## monoclinic Sr₂Ag (C2/m, monoclinic), (001) surface plane, 7.5 Å film
GGA-PBEsol results
surface energy: 0.5 J/m2

## orthorhombic ordered InP₀.₄Sb₀.₆ (Immm, orthorhombic), (010) surface plane, 5.8 Å film
GGA-PBEsol results
surface energy: 0.4 J/m2

## orthorhombic Ga₃N₂P (Imm2, orthorhombic), (100) surface plane, 5.1 Å film
BEEF-vdW results
remark: doubtful: it includes the strain energy of another functional's geometry
surface energy: 1.1 J/m2

## rhombohedral SrPdF₆ (R-3m, rhombohedral), (11-20) surface plane, 7.3 Å film
HSE results
surface energy: 0.1 J/m2